DFT results

[r2SCAN+rVV10] Rb3Ce2NdS6 (C2/m) (remark: 4f levels left out): E above hull = 0.0 meV per atom, mass density = 4.11 g cm⁻³, net moment μ_net not counting the neodymium 4f electrons = 2 μB per formula unit